First-principles data

Crystal; System; Method; Remark; Back bonds broken per computational cell
AlN(10-10), initially unterminated, after 3.2 N/nm² were exchanged for 3 F each; cell area 0.93 nm²; r²SCAN+rVV10; -; 0.0
H-covered Cu(100) at a coverage of 15.8 H atoms/nm², starting from the clean surface; cell area 1.01 nm²; r²SCAN+rVV10; a rebuilt layer, which a real surface needn't reach; 8
Si0.5Ge0.5(100)-(2×1), initially with one H on each dimer atom, in which 1.6 H per nm² have been swapped for I; cell area 1.23 nm²; r²SCAN+rVV10; one random arrangement of the alloy; 0.0
N-covered Ru(0001) at a coverage of 7.9 N atoms/nm², starting from the clean surface; cell area 0.76 nm²; r²SCAN+rVV10; -; 0.0
initially bare GaN(10-10), after adsorbing 6.1 HCl per nm²; 0.99 nm² cell; r²SCAN+rVV10; -; 0.0
HF/anatase-TiO2(101) (coverage 3.4 nm⁻², clean starting surface); cell area 1.16 nm²; r²SCAN+rVV10; a rebuilt layer, which a real surface needn't reach; 2
initially clean Ge(100)-p(2×2) with buckled dimers after adsorption of 0.8 HF molecules per nm²; cell area 1.28 nm²; r²SCAN+rVV10; -; 0.0
amorphous HfO2 with 6.7 OH per nm², after replacing 6.7 OH per nm² by Cl; 1.20 nm² cell; r²SCAN+rVV10; "a rebuilt layer, which a real surface needn't reach; one patch of a glass that a learned potential made"; 2